{"compound": "Sr5As3", "space_group": "P63/mcm", "method": "r2SCAN meta-GGA", "density of states within about 0.4 eV of the Fermi level [states/eV per atom]": 0.247}
{"compound": "Co₃TlInO₈", "space_group": "Cm", "method": "DFT-LDA", "remark": "doubtful: it includes the strain energy of another functional's geometry", "energy of formation [eV/atom]": -1.44}
{"compound": "AgZnVO4", "system": "(100) film, about 8 Å thick, with S for the outermost O", "method": "r2SCAN meta-GGA", "electron affinity [eV]": 4.89}
{"compound": "NbMoNi₂Al₄", "space_group": "P4̄m2", "system": "neutral molybdenum on the aluminum site (Mo_Al) (next to 4 Al, 2 Mo, 2 Nb and 4 Ni), 32-atom cell, from the pure elements", "method": "BEEF-vdW", "remark": "doubtful: it includes the strain energy of another functional's geometry", "defect formation energy [eV]": 0.77}
{"compound": "breyite (CaSiO₃)", "system": "indium substitutional on calcium (In_Ca) (site 3 of 3), 1 in 6", "method": "SOGGA", "net spin moment of the cell [μB]": 0.999, "largest spin moment on one atom [μB]": 0.414}
{"compound": "Sc₃Si₅", "space_group": "P1", "system": "neutral missing silicon atom (V_Si) (6-fold site), 32-atom cell, Si-rich", "method": "r2SCAN meta-GGA", "defect formation energy [eV]": 1.00}
{"compound": "BaHBr₂", "space_group": "P2/m", "system": "neutral missing barium atom (V_Ba) (16-fold site), 32-atom cell", "method": "HSE06 hybrid DFT", "remark": "doubtful", "net spin moment of the cell [μB]": 2}
{"compound": "Co2AlSi", "space_group": "P4/mmm", "system": "(110) surface, 15.2 Å film", "method": "DFT-LDA", "work function [eV]": 5.12}
{"compound": "V2SnO6", "space_group": "P-31m", "method": "DFT-LDA", "remark": "doubtful: it includes the strain energy of another functional's geometry", "energy of formation [eV/atom]": -2.50}
{"compound": "CrFe₂AlB₄", "space_group": "Pmmm", "system": "gallium substitutional on aluminum (Ga_Al), 1 in 4", "method": "HSE12s", "density of states within about 0.4 eV of the Fermi level [states/eV per atom]": 0.193, "spin polarisation near the Fermi level [%]": -6.95, "net spin moment of the cell [μB]": 26.09, "largest spin moment on one atom [μB]": 2.468}
{"compound": "Ti3InN", "space_group": "C2/m", "system": "(010) surface, 8.3 Å film", "method": "vdW-DF-cx", "density of states within about 0.2 eV of the Fermi level [states/eV per atom]": 0.964}
{"compound": "CoInAgCu₂", "space_group": "Cmcm", "method": "GGA-PBEsol", "calculated band gap [eV]": 0.00}